DFT results

According to rSCAN, KH2PO3S (Cm) (+2% biaxial strain in the (100) plane) (remark: doubtful) has a harmonic mean of the directional hole effective masses of 7.244 m_0.
According to DFT-PBEsol, ordered Cd0.25Zn0.75Se (P-43m, #215) has a harmonic mean of the directional hole effective masses of 0.202 m_0.
At the rev-vdW-DF2 level, a sheet of SnSe2 shows a valence band maximum below the vacuum level of 6.2 eV.
According to rVV10, WMo3S8 (P-6m2) has a density of 5.431 g/cm^3, an average distance from each atom to its closest neighbor of 2.437 Å, a lattice parameter along the a axis of 3.215 Å, a unit-cell edge length c of 24.88 Å and a mean S-site bond distance (CN = 3) of 2.437 Å.
According to DFT (LDA), Si4C3Ge (R3m) (remark: doubtful: it includes the strain energy of another functional's geometry) has a formation energy of 0.0 eV per atom.
At the DFT-PBE level, PdNi2 (Immm, #71) (opposite spins on successive (110) layers) shows a calculated energy gap of 0.0 eV.
At the DFT-PBE level, WC-type NbN (P-6m2, #187) (under biaxial strain of -3.6% in the (10-10) plane) shows a N(E) within ~0.2 eV of EF of 0.123 states/eV per atom, an elastic strain energy of 68.40 meV atom⁻¹ and an average in-plane stress (σxx + σyy)/2 (tensile > 0) of -29.20 GPa.
At the MACE-MPA-0 (machine-learned potential) level, Ru2Ga (Cmmm, #65) shows a cell volume per atom of 15 A^3/atom.